First-principles data

Mn3Al2Si3O12 in Ia-3d / r2SCAN+D4 / enthalpy of formation: -2.85 eV per atom; vs measured: formation enthalpy = -5693.6 kJ/mol (spessartine, 298 K)
orthorhombic TiPd martensite / DFT-r2SCAN / enthalpy of formation: -0.55 eV per atom
CsYTe3O8 in R-3 / DFT-PBEsol / enthalpy of formation: -1.76 eV per atom
CaC2-type barium carbide / revPBE+D3 / enthalpy of formation: 0.06 eV per atom; vs measured: formation enthalpy = -74.9 kJ/mol (298.15 K)
GdScS3 in Pnma / r2SCAN0 / enthalpy of formation: -2.39 eV per atom
LaCoGe₃ in I4mm / DFT-r2SCAN / enthalpy of formation: -0.57 eV per atom
CsTmZnTe₃ in Cmcm / optB86b-vdW / enthalpy of formation: -1.10 eV per atom
LuFe₂O₄ in R3̄m / HSE06+D3 (remark: D3 may have made this false) / enthalpy of formation: -2.43 eV per atom
Cd₂Re₂O₇ in Fd3̄m / revPBE / enthalpy of formation: -1.22 eV per atom
B20 FeGe in P213 / vdW-DF3-opt2 / enthalpy of formation: -0.11 eV per atom
PbFeO(BO3) in Pnma / revTPSS / enthalpy of formation: -1.64 eV per atom
orthorhombic CaZrO3 in Pnma / DFT-HSE06 / enthalpy of formation: -3.42 eV per atom; vs measured: formation enthalpy = -1766.9 kJ/mol (perovskite, 298.15 K)